Computed values

When a (11-20)-oriented surface of Ag3Cu (R-3m) (7.0 Å film) is calculated with r2SCAN, the surface energy is 1.09 J m-2.
When CuHg2GaTeS3 (Cm) is calculated with r2SCANh (remark: doubtful: it includes the strain energy of another functional's geometry), the ΔH_mix relative to CuHg2GaS4 (I-42m) and CuHg2GaTe4 (I-42m) is 25.24 meV/atom.
When ScIr2Co (C2/m) is calculated with r2SCAN+rVV10, the volume is 14.4 A^3/atom.
When Mg2La2BiSbO (Cmcm) is calculated with r2SCAN, the mean bond length at the Bi site for 9-fold coordination is 3.200 angstrom.
We ran TM on a Sr atom occupying an Y lattice site (SrY) in LaYOs4 (F-43m) (1 in 4) (remark: doubtful: it includes the strain energy of another functional's geometry) and found that its substitutional energy is 2.00 eV.
When neutral interstitial In (In_i) in RhIn2S4 (Imma) (28-atom cell) is calculated with WC, the electronic density of states near the Fermi level (within about 0.4 eV) is 0.192 states/eV per atom.
We ran r2SCAN on a neutral Y vacancy (VY) (site 2 of 5) in LaY14Zr (P4/mmm) (32-atom cell, from the pure elements) and found that its energy of formation is 1.99 eV.
When a Cd atom occupying a Ga lattice site (CdGa) (site 1 of 4) in ordered In0.5Ga0.5S0.125Se0.875 (Cm) (1 in 8) is calculated with SG4 (remark: doubtful: it includes the strain energy of another functional's geometry), the substitutional energy is 0.87 eV.